Computed values

B1 NY, Zr_Y defect, Zr doping level: 25% by HSE (remark: doubtful) -> total spin magnetic moment of the cell 0.333 μB, largest on-site spin moment 0.080 μB
Nb2O5, neutral Nb vacancy (5-fold site) in a sheet, 28-atom cell by r²SCAN -> total spin magnetic moment of the cell 3 μB, largest on-site spin moment 0.749 μB
ordered HfGe0.5Si0.5O4 (space group I-4), neutral V_Hf defect (site 2 of 2), 24-atom supercell by GGA-PBEsol (remark: doubtful) -> total spin magnetic moment of the cell 4 μB
rock-salt BrRb, neutral Rb_i defect, 32-atom supercell by DFT-LDA (remark: doubtful) -> total spin magnetic moment of the cell 0.019 μB, largest on-site spin moment 0.000 μB
ordered Ba0.5Sr0.5TiO3 (space group Amm2), N_O defect (site 4 of 4), N doping level: 16.7% by GGA-PBEsol -> total spin magnetic moment of the cell 1 μB
Hf3S4Se2 (space group P-3m1), As_S defect (site 1 of 2), As doping level: 25% by GGA-PBEsol (remark: doubtful) -> total spin magnetic moment of the cell 0.105 μB, largest on-site spin moment 0.033 μB
Mg3MnO6Zn2 (space group P3m1), neutral V_O defect (site 4 of 6), 36-atom supercell by HSE03 (remark: not the ground state) -> total spin magnetic moment of the cell 15 μB, largest on-site spin moment 4.002 μB
ScAl2N3 (space group P-3m1), O substituting for N (next to 1 Al and 4 Sc), 1 in 18 by BLYP (remark: doubtful: the moment doesn't fit the electron count, so bands are partly filled on this k-mesh) -> total spin magnetic moment of the cell 0.749 μB, largest on-site spin moment 0.107 μB